DFT results

Q: What does r²SCAN give for Ga2Al4As3Bi3 (P3m1)?
A: The optical reflectivity at a wavelength of 589 nm is 39.15 %, the RI at 589 nm is 4.114, the extinction coefficient k at 589 nm is 0.942, the RI at 193 nm is 1.020 and the extinction coefficient k at 193 nm is 2.428.